First-principles data

Q: What does r2SCAN give for cubic In2O3 (space group Ia-3) in which Se replaces 1.04% of the O atoms (4.8×10²⁰ cm⁻³) (periodic charge-neutral doping, pristine r2SCAN lattice constants, SOC not included) (remark: not checked against measurements)?
A: The electron–dopant scattering potential (rms matrix element × cell volume) for states 0.54 Å⁻¹ apart and 0.99 eV from the band edge is 10 eV Å³.

Task: estimate the HSE06 on r²SCAN geometries result for Zn2SnO4 (P4122) with 6.25% of the Zn sites occupied by Ti (1.5×10²¹ cm⁻³) (periodic neutral impurity centers of point group 2, first coordination shell of 6 O, pristine r2SCAN lattice vectors, non-SOC calculation) (remark: not checked against measurements).
Answer: electron–dopant scattering potential (rms matrix element × cell volume) for states 0.81 Å⁻¹ apart and 1.69 eV from the band edge 13 eV Å³